| Crystal | Symmetry | Theory | Result |
|---|---|---|---|
| HfNbSn$_4$ | I4/mcm | r²SCAN | number of electrons in occupied 5p states per Sn atom 2.6; occupied Sn 5p band centre relative to E$_F$ -2.66 eV |
| Sm(IO$_3$)$_3$·2H$_2$O | P-1 | r2SCAN+rVV10 | number of electrons in occupied 2p states per O atom 4.9; centroid of the occupied O 2p PDOS (E$_{VBM}$ = 0) -2.32 eV |
| LaRu$_2$Ga$_2$ | I4/mmm | r²SCAN | number of electrons in occupied 5d states per La atom 1.9; occupied La 5d band centre relative to E$_F$ -2.35 eV; number of electrons in occupied 4f states per La atom 0.2; occupied La 4f band centre relative to E$_F$ -1.38 eV; number of electrons in occupied 4d states per Ru atom 7.5; occupied Ru 4d band centre relative to E$_F$ -1.58 eV |
| CdBi$_2$ | I4/mmm | r2SCAN+rVV10 | number of electrons in occupied 4d states per Cd atom 10; occupied Cd 4d band centre relative to E$_F$ -9.17 eV; number of electrons in occupied 6s states per Bi atom 1.9; occupied Bi 6s band centre relative to E$_F$ -11.01 eV; number of electrons in occupied 6p states per Bi atom 3.4; occupied Bi 6p band centre relative to E$_F$ -2.81 eV |
| BaZnSnF$_6$ | P3 | r²SCAN | number of electrons in occupied 5p states per Ba atom 6.0; centroid of the occupied Ba 5p PDOS (E$_{VBM}$ = 0) -10.54 eV; number of electrons in occupied 3d states per Zn atom 10; centroid of the occupied Zn 3d PDOS (E$_{VBM}$ = 0) -4.18 eV; number of electrons in occupied 5s states per Sn atom 1.8; centroid of the occupied Sn 5s PDOS (E$_{VBM}$ = 0) -3.07 eV |
| Gd$_2$Pd$_6$Si | R-3m | r²SCAN | number of electrons in occupied 3p states per Si atom 2.8; occupied Si 3p band centre relative to E$_F$ -4.27 eV |
| BaAsN | C2/m | r2SCAN+rVV10 | number of electrons in occupied 5p states per Ba atom 6.0; occupied Ba 5p band centre relative to E$_F$ -13.37 eV; number of electrons in occupied 4s states per As atom 1.8; occupied As 4s band centre relative to E$_F$ -9.67 eV; number of electrons in occupied 4p states per As atom 4.3; occupied As 4p band centre relative to E$_F$ -1.58 eV |
| potassium ferricyanide (K$_3$Fe(CN)$_6$), 1M polytype | - | r²SCAN | number of electrons in occupied 3p states per K atom 6.0; centroid of the occupied K 3p PDOS (E$_{VBM}$ = 0) -11.84 eV; number of electrons in occupied 3d states per Fe atom 6.6; centroid of the occupied Fe 3d PDOS (E$_{VBM}$ = 0) -2.18 eV; number of electrons in occupied 2p states per C atom 2.5; centroid of the occupied C 2p PDOS (E$_{VBM}$ = 0) -3.41 eV |
| Zr$_3$Ru$_3$SiP$_2$ | P-62m | r²SCAN | number of electrons in occupied 4d states per Zr atom 3.1; occupied Zr 4d band centre relative to E$_F$ -3.20 eV; number of electrons in occupied 4d states per Ru atom 7.4; occupied Ru 4d band centre relative to E$_F$ -2.90 eV; number of electrons in occupied 3p states per Si atom 2.8; occupied Si 3p band centre relative to E$_F$ -4.21 eV |
| BaSn$_2$O$_3$ | Pnn2 | r²SCAN | number of electrons in occupied 5p states per Ba atom 5.9; centroid of the occupied Ba 5p PDOS (E$_{VBM}$ = 0) -12.42 eV; number of electrons in occupied 5s states per Sn atom 1.4; centroid of the occupied Sn 5s PDOS (E$_{VBM}$ = 0) -5.26 eV; number of electrons in occupied 5p states per Sn atom 1.4; centroid of the occupied Sn 5p PDOS (E$_{VBM}$ = 0) -3.30 eV |
| Sr$_2$Pd$_6$SnP | R-3m | r²SCAN | number of electrons in occupied 3p states per P atom 3.7; occupied P 3p band centre relative to E$_F$ -4.68 eV |
| Y2PdCu3Al4 | P-4m2 | r²SCAN | number of electrons in occupied 3p states per Al atom 2.4; occupied Al 3p band centre relative to E$_F$ -2.77 eV |
| SrRhZnSn2 | P4/nmm, tetragonal | r²SCAN | number of electrons in occupied 4d states per Rh atom 8.6; occupied Rh 4d band centre relative to E$_F$ -2.31 eV; number of electrons in occupied 3d states per Zn atom 10; occupied Zn 3d band centre relative to E$_F$ -7.50 eV; number of electrons in occupied 5s states per Sn atom 1.5; occupied Sn 5s band centre relative to E$_F$ -7.60 eV |
| K$_2$TlTeS | P2$_1$/m | r2SCAN+rVV10 | number of electrons in occupied 3p states per K atom 6.0; occupied K 3p band centre relative to E$_F$ -14.54 eV; number of electrons in occupied 6s states per Tl atom 1.5; occupied Tl 6s band centre relative to E$_F$ -6.01 eV; number of electrons in occupied 6p states per Tl atom 1.6; number of electrons in occupied 5s states per Te atom 1.8 |
| In$_2$GeS$_4$ | Pnma | r²SCAN | number of electrons in occupied 3p states per S atom 4.6; centroid of the occupied S 3p PDOS (E$_{VBM}$ = 0) -3.04 eV |
| Ca$_3$PI$_3$ | P2$_1$/m | r2SCAN+rVV10 | number of electrons in occupied 3p states per P atom 5.0; centroid of the occupied P 3p PDOS (E$_{VBM}$ = 0) -0.60 eV; number of electrons in occupied 5p states per I atom 5.7; centroid of the occupied I 5p PDOS (E$_{VBM}$ = 0) -2.70 eV |
| MgZrPt$_2$ | Fm-3m | r²SCAN | number of electrons in occupied 4d states per Zr atom 3.1; occupied Zr 4d band centre relative to E$_F$ -3.32 eV; number of electrons in occupied 5d states per Pt atom 9.1; occupied Pt 5d band centre relative to E$_F$ -3.73 eV |
| LaRuZn$_2$ | C2/c | r²SCAN | number of electrons in occupied 3d states per Zn atom 10; occupied Zn 3d band centre relative to E$_F$ -7.24 eV |
| Fe2NiIr | Pmmm | r²SCAN | number of electrons in occupied 3d states per Fe atom 6.5; occupied Fe 3d band centre relative to E$_F$ -3.67 eV; number of electrons in occupied 3d states per Ni atom 8.8; occupied Ni 3d band centre relative to E$_F$ -2.54 eV; number of electrons in occupied 5d states per Ir atom 8.1; occupied Ir 5d band centre relative to E$_F$ -3.50 eV |
| DyZn5 | P6/mmm | r²SCAN | number of electrons in occupied 5d states per Dy atom 3.0; occupied Dy 5d band centre relative to E$_F$ -2.26 eV; number of electrons in occupied 3d states per Zn atom 10; occupied Zn 3d band centre relative to E$_F$ -7.77 eV |
| C$_6$H$_6$Br$_2$O$_3$ | C2/c | r2SCAN+rVV10 | number of electrons in occupied 2p states per C atom 2.6; centroid of the occupied C 2p PDOS (E$_{VBM}$ = 0) -5.57 eV; number of electrons in occupied 1s states per H atom 0.5; centroid of the occupied H 1s PDOS (E$_{VBM}$ = 0) -7.79 eV; number of electrons in occupied 2p states per O atom 4.8; centroid of the occupied O 2p PDOS (E$_{VBM}$ = 0) -5.77 eV |
| Hf$_2$RhCu$_3$ | P4mm | r²SCAN | number of electrons in occupied 5d states per Hf atom 3.2; occupied Hf 5d band centre relative to E$_F$ -2.89 eV; number of electrons in occupied 4d states per Rh atom 8.4; occupied Rh 4d band centre relative to E$_F$ -2.86 eV; number of electrons in occupied 3d states per Cu atom 9.6; occupied Cu 3d band centre relative to E$_F$ -3.66 eV |
| CaSn(OH)2Br2 | P3m1 | r²SCAN | number of electrons in occupied 5s states per Sn atom 1.9; centroid of the occupied Sn 5s PDOS (E$_{VBM}$ = 0) -4.48 eV; number of electrons in occupied 5p states per Sn atom 1.0; centroid of the occupied Sn 5p PDOS (E$_{VBM}$ = 0) -3.73 eV; number of electrons in occupied 2p states per O atom 5.1; centroid of the occupied O 2p PDOS (E$_{VBM}$ = 0) -3.90 eV |
| Sc3TiAl4 | P4/mmm | r²SCAN | number of electrons in occupied 3d states per Sc atom 2.0; occupied Sc 3d band centre relative to E$_F$ -1.94 eV; number of electrons in occupied 3d states per Ti atom 3.0; occupied Ti 3d band centre relative to E$_F$ -1.64 eV; number of electrons in occupied 3p states per Al atom 2.4; occupied Al 3p band centre relative to E$_F$ -2.88 eV |
| Ta4AlGeC2 | P-6m2 | r²SCAN | number of electrons in occupied 5d states per Ta atom 4.0; occupied Ta 5d band centre relative to E$_F$ -3.68 eV; number of electrons in occupied 3p states per Al atom 2.2; occupied Al 3p band centre relative to E$_F$ -3.39 eV; number of electrons in occupied 4s states per Ge atom 1.3; occupied Ge 4s band centre relative to E$_F$ -9.51 eV |
| MnAlF$_5$ | Immm | r2SCAN+U | number of electrons in occupied 3d states per Mn atom 5.1; centroid of the occupied Mn 3d PDOS (E$_{VBM}$ = 0) -1.66 eV; number of electrons in occupied 3p states per Al atom 0.5; centroid of the occupied Al 3p PDOS (E$_{VBM}$ = 0) -5.76 eV; number of electrons in occupied 2p states per F atom 5.7; centroid of the occupied F 2p PDOS (E$_{VBM}$ = 0) -4.33 eV |
| YTiSi$_2$O$_7$ | C2 | r2SCAN+U | number of electrons in occupied 2p states per O atom 5.1; centroid of the occupied O 2p PDOS (E$_{VBM}$ = 0) -4.95 eV |
| Na$_3$Sc$_2$PaS$_6$ | C2/m | r²SCAN | number of electrons in occupied 3d states per Sc atom 1.7; number of electrons in occupied 6d states per Pa atom 2.5; number of electrons in occupied 5f states per Pa atom 1.8; occupied Pa 5f band centre relative to E$_F$ -1.79 eV; number of electrons in occupied 3p states per S atom 4.8; occupied S 3p band centre relative to E$_F$ -4.40 eV |
| Ce$_2$PH$_4$ | R-3m | r²SCAN | number of electrons in occupied 5d states per Ce atom 2.2; number of electrons in occupied 4f states per Ce atom 1.0; occupied Ce 4f band centre relative to E$_F$ -0.80 eV; number of electrons in occupied 3p states per P atom 3.6; occupied P 3p band centre relative to E$_F$ -1.77 eV; number of electrons in occupied 1s states per H atom 1.1 |
| Mg$_2$RhZn$_6$ | P-3m1 | r²SCAN | number of electrons in occupied 4d states per Rh atom 8.9; occupied Rh 4d band centre relative to E$_F$ -2.42 eV; number of electrons in occupied 3d states per Zn atom 10; occupied Zn 3d band centre relative to E$_F$ -7.66 eV |
| Pb$_5$H$_2$Cl$_{12}$ | P-1 | r2SCAN+rVV10 | number of electrons in occupied 6s states per Pb atom 2.0; centroid of the occupied Pb 6s PDOS (E$_{VBM}$ = 0) -5.85 eV; number of electrons in occupied 6p states per Pb atom 1.2; number of electrons in occupied 1s states per H atom 0.5; centroid of the occupied H 1s PDOS (E$_{VBM}$ = 0) -5.57 eV; number of electrons in occupied 3p states per Cl atom 5.4 |
| manganese tungstate | No. 15 | r2SCAN+U | number of electrons in occupied 3d states per Mn atom 5.1; centroid of the occupied Mn 3d PDOS (E$_{VBM}$ = 0) -2.89 eV; number of electrons in occupied 5d states per W atom 3.0; centroid of the occupied W 5d PDOS (E$_{VBM}$ = 0) -5.50 eV; number of electrons in occupied 2p states per O atom 4.9; centroid of the occupied O 2p PDOS (E$_{VBM}$ = 0) -4.01 eV |